Within r2SCAN, YAg$_6$Sn$_6$ in Immm, no. 71 is found to have an interband ε2 (0.5 eV) of 111, an interband ε2 (0.75 eV) of 67, an interband ε2 (1 eV) of 47, an interband ε2 (1.25 eV) of 40, an interband ε2 (1.5 eV) of 35 and an interband ε2 (2 eV) of 25. Within r2SCAN, Y$_4$AuO$_7$ in C2/m, no. 12 is found to have an interband ε2 (0.5 eV) of 0.00, an interband ε2 (0.75 eV) of 0.00, an interband ε2 (1 eV) of 0.00, an interband ε2 (1.25 eV) of 0.00, an interband ε2 (1.5 eV) of 0.00 and an interband ε2 (2 eV) of 0.00.